Computed values

## ordered Si₁.₅Ge₁.₅N₄ (C2, monoclinic)
LDA results
energy of mixing ΔE_mix (reference states: Si₃N₄ and Ge₃N₄, both in space group I4̄3d): -1.219 meV per atom